Within CCSD(T)//ωB97X-D3(BJ), the gas-phase dissociative ionization e⁻ + TaCl4(NHMe) → TaCl3(NHMe) + Cl⁺ + 2 e⁻ (remark: not checked against measurements) is found to have a thermochemical threshold energy at 0 K of 16.77 eV.
Within B2GP-PLYP-D3(BJ)//ωB97X-D3(BJ), the gas-phase ion-pair formation e⁻ + LaCl2(OEt) → LaCl(OEt)⁺ + Cl⁻ + e⁻ (remark: not checked against measurements) is found to have a thermochemical threshold energy at 0 K of 7.02 eV.
the gas-phase ion-pair formation e⁻ + Co(CO)(NO)(NMe3) → Co(NO)(NMe3)⁻ (as loosely held pieces) + CO⁺ + e⁻ was studied in B2GP-PLYP-D3(BJ)//ωB97X-D3(BJ) (remark: not checked against measurements; another form is lower in this method), where its thermochemical threshold energy at 0 K equals 15.62 eV.
the gas-phase dissociative electron attachment e⁻ + ScEt2(OH) → ScEt(OH)⁻ + C2H5 was studied in B2GP-PLYP-D3(BJ)//ωB97X-D3(BJ) (remark: not checked against measurements), where its thermochemical threshold energy at 0 K equals 2.07 eV.
Within PBE0-D3(BJ)//ωB97X-D3(BJ), the gas-phase dissociative ionization e⁻ + V(SiMe3)Cl3 → V(SiMe3)Cl2⁺ (rearranged) + Cl + 2 e⁻ (remark: not checked against measurements) is found to have a thermochemical threshold energy at 0 K of 9.94 eV.
Within ωB97M-V//ωB97X-D3(BJ), the gas-phase dissociative ionization e⁻ + Se(NEt2)(OH) → Se(NEt2)⁺ + OH + 2 e⁻ (remark: not checked against measurements) is found to have a thermochemical threshold energy at 0 K of 10.07 eV.
Within r2SCAN-D4//ωB97X-D3(BJ), the gas-phase dissociative ionization e⁻ + TiCl3(Me-amd) → TiCl2(Me-amd)⁺ + Cl + 2 e⁻ (Me-amd: N,N'-dimethylacetamidinato) (remark: not checked against measurements) is found to have a thermochemical threshold energy at 0 K of 10.19 eV.
Within B2GP-PLYP-D3(BJ)//ωB97X-D3(BJ), the gas-phase dissociative ionization e⁻ + S(OEt)2 → S(OEt) + OEt⁺ (rearranged) + 2 e⁻ (remark: not checked against measurements) is found to have a thermochemical threshold energy at 0 K of 8.93 eV.
Within CCSD(T)//ωB97X-D3(BJ), I⁻ formation from gaseous FeI₂(CO)₂ by electron-induced ion-pair dissociation, leaving FeI(CO)₂⁺ (remark: not checked against measurements; a ground state's spin is unsure) is found to have a thermochemical threshold energy at 0 K of 6.90 eV.
the gas-phase dissociative ionization e⁻ + CoCp(C2Me2) → Co(C2Me2) + Cp⁺ + 2 e⁻ (C2Me2: 2-butyne) was studied in B2GP-PLYP-D3(BJ)//ωB97X-D3(BJ) (remark: not checked against measurements; a ground state's spin is unsure; spin-contaminated), where its thermochemical threshold energy at 0 K equals 12.00 eV.
the gas-phase dissociative electron attachment e⁻ + SeCl(NHtBu) → Se(NHtBu)⁻ + Cl was studied in B2GP-PLYP-D3(BJ)//ωB97X-D3(BJ) (remark: not checked against measurements), where its thermochemical threshold energy at 0 K equals 1.16 eV.
Within B2GP-PLYP-D3(BJ)//ωB97X-D3(BJ), Cl⁻ loss from gaseous MoO₂Cl₂(thf) upon electron attachment to leave MoO₂Cl(thf) (thf: tetrahydrofuran) (remark: not checked against measurements) is found to have a thermochemical threshold energy at 0 K of 0.11 eV.